Computed values

| compound | space group | theory | result |
|---|---|---|---|
| KLiS | P4/nmm | r2SCAN | mean phonon frequency (K) 121 cm-1; mean phonon frequency (Li) 328 cm-1; mean phonon frequency (S) 184 cm-1 |
| Fe$_{2}$SrBa$_{2}$O$_{6}$ | I4/mmm, tetragonal | r2SCAN+U | mean phonon frequency (Ba) 113 cm-1; mean phonon frequency (Sr) 150 cm-1; mean phonon frequency (Fe) 254 cm-1; mean phonon frequency (O) 355 cm-1 |
| Zr2O(AsO4)2 | C2/m | r2SCAN | mean phonon frequency (Zr) 229 cm-1; mean phonon frequency (As) 340 cm-1; mean phonon frequency (O) 457 cm-1 |
| Al$_{2}$Ag$_{2}$Te$_{3}$Se | C2, monoclinic | r2SCAN+rVV10 | mean phonon frequency (Ag) 77 cm-1; mean phonon frequency (Al) 288 cm-1; mean phonon frequency (Te) 111 cm-1; mean phonon frequency (Se) 146 cm-1 |